formula & space group & case & theory & result \\
\hline
InAlN$_{2}$ & I$\bar{4}$2d & - & SevenNet-0+D3(BJ) (machine-learned potential) & V/N 13 Å³ per atom \\
WGeSi & I4mm & (100) face, 6.5 Å thick layer & r2SCAN & electron work function 4.9 eV \\